Calculated properties

1. AuC6 (P6/mmm): PBEsol lattice constant a 4.253 Å, unit-cell edge length c 5.483 Å, crystal density 5.201 g/cm3, mean distance to the closest neighbouring atom 1.653 Å